Relaxed structures from a DFT study of W on Hf's site next to a vacancy of O in HfZrO4 (Pc); polar orthorhombic phase, Hf and Zr in alternate (001) planes, on the O site with 2 Hf and 2 Zr at a mean 2.19 Å

They can include metastable forms, forms that only their symmetry keeps from distorting, and reference structures, such as a clean host or a free molecule. Many lattices were held, and may come from another functional. Learned potentials proposed many of the starting structures, and made any amorphous part.

A supercell with the defect (23 Hf, 95 O, 1 W and 24 Zr atoms, net moment 2 μB), relaxed in HSE06:
143
Lattice="-5.2731 -10.1022 5.0861 -5.25 5.0511 -10.1482 5.2808 -5.0511 -10.1641" pbc="T T T"
Zr -0.143 -1.194 -17.767
O -1.402 -4.865 -16.488
O -1.5 0.118 -16.49
O -0.693 -2.223 -15.947
Hf -2.429 -6.23 -15.222
Hf 0.216 -3.892 -15.223
Hf -2.399 -1.225 -15.178
O -3.837 -0.2 -14.053
O -3.805 -5.222 -13.964
O -1.168 -4.878 -13.96
O -1.17 0.173 -13.962
O -4.545 -7.915 -13.429
O -1.91 -7.232 -13.425
O -4.529 -2.864 -13.439
O 0.732 -2.87 -13.435
O -1.901 -2.19 -13.41
Zr -2.78 -8.914 -12.681
Zr -5.411 -6.236 -12.684
Zr -0.134 -6.242 -12.673
Zr -2.776 -3.881 -12.666
Zr 2.506 -3.875 -12.684
Zr -0.118 -1.184 -12.679
Zr -2.784 1.184 -12.724
O -4.029 -0.18 -11.451
O -4.074 -10.267 -11.403
O -1.421 -9.931 -11.408
O -4.043 -5.233 -11.402
O 1.235 -5.238 -11.364
O -1.403 -4.877 -11.402
O 3.869 -4.878 -11.414
O -1.4 0.186 -11.418
O -3.351 -7.897 -10.864
O -6.013 -7.289 -10.9
O -0.72 -7.26 -10.879
O -3.343 -2.853 -10.875
O 1.927 -2.85 -10.896
O -5.977 -2.201 -10.888
O -0.711 -2.206 -10.893
O -3.356 2.208 -10.921
Hf -2.437 -1.169 -10.163
Hf -5.07 1.171 -10.157
Hf -2.443 -11.285 -10.14
Hf -5.075 -8.915 -10.129
Hf 0.196 -8.921 -10.143
Hf -2.434 -6.229 -10.129
Hf 2.831 -6.228 -10.136
Hf -5.075 -3.865 -10.14
Hf 0.19 -3.857 -10.142
O -3.81 -10.276 -8.878
O -1.183 -9.928 -8.884
O -3.807 -5.217 -8.881
O -6.445 -4.884 -8.885
O -1.169 -4.866 -8.88
O 4.089 -4.878 -8.895
O -3.817 -0.174 -8.906
O -6.448 0.172 -8.893
O -1.185 0.175 -8.888
O 1.454 -5.258 -8.763
O -1.911 -12.295 -8.356
O -4.543 -7.912 -8.358
O 0.708 -7.921 -8.363
O 3.366 -7.255 -8.376
O -7.168 -7.241 -8.356
O 0.734 -2.816 -8.426
O -7.179 -2.186 -8.353
O -1.922 -2.183 -8.376
O -4.544 2.185 -8.366
O -1.912 -7.209 -8.325
O -4.55 -2.865 -8.342
Zr -0.145 -11.291 -7.603
Zr -2.768 -8.907 -7.598
Zr 2.475 -8.917 -7.633
Zr -5.404 -6.231 -7.597
Zr -0.131 -6.203 -7.571
Zr -8.045 -3.863 -7.596
Zr -2.764 -3.853 -7.603
Zr 2.451 -3.821 -7.568
Zr -5.415 -1.184 -7.602
Zr -0.153 -1.198 -7.595
Zr -2.778 1.179 -7.609
O -4.04 -10.277 -6.323
O 1.227 -10.261 -6.333
O -1.408 -9.919 -6.328
O -9.305 -5.233 -6.322
O -4.021 -5.231 -6.33
O -6.667 -4.869 -6.327
O -1.361 -4.858 -6.325
O -4.037 -0.187 -6.333
O -1.406 0.172 -6.325
O 1.865 -7.816 -5.876
O -0.718 -12.299 -5.796
O -3.352 -7.898 -5.798
O -5.982 -7.242 -5.791
O -0.718 -7.243 -5.787
O -3.357 -2.859 -5.793
O 1.877 -2.869 -5.805
O -8.618 -2.847 -5.794
O -5.985 -2.198 -5.794
O -0.735 -2.238 -5.839
O -3.349 2.2 -5.807
Hf 0.179 -13.986 -5.074
Hf -2.455 -11.278 -5.062
Hf -5.081 -8.919 -5.057
Hf 0.177 -8.921 -5.072
Hf -7.717 -6.23 -5.066
Hf -2.442 -6.215 -5.069
Hf -5.081 -3.876 -5.064
W 0.21 -3.944 -5.144
Hf -2.421 -1.205 -5.064
O -3.816 -10.254 -3.808
O -1.186 -9.912 -3.809
O -9.089 -5.23 -3.797
O -3.831 -5.229 -3.807
O -6.463 -4.871 -3.802
O -1.198 -4.857 -3.84
O -3.813 -0.186 -3.792
O -1.171 0.16 -3.806
O 0.728 -2.886 -3.357
O -1.935 -12.258 -3.27
O -4.563 -7.913 -3.262
O -7.194 -7.24 -3.277
O -1.93 -7.224 -3.276
O -4.561 -2.868 -3.27
O -1.925 -2.176 -3.259
Zr -0.165 -6.226 -2.569
Zr -2.789 -8.913 -2.523
Zr -5.427 -6.233 -2.521
Zr -2.783 -3.864 -2.535
Zr -0.138 -1.222 -2.544
O -1.42 -9.932 -1.251
O -4.051 -5.23 -1.251
O -1.412 -4.874 -1.271
O -4.047 -10.286 -1.248
O -3.36 -7.906 -0.715
O -5.994 -7.254 -0.714
O -3.356 -2.851 -0.716
O -0.73 -2.206 -0.73
Hf -2.466 -11.28 0.012
Hf -5.09 -8.926 0.016
Hf -2.451 -6.23 -0.001
O -3.822 -10.28 1.274
O -3.831 -5.239 1.27
O -4.566 -7.921 1.811
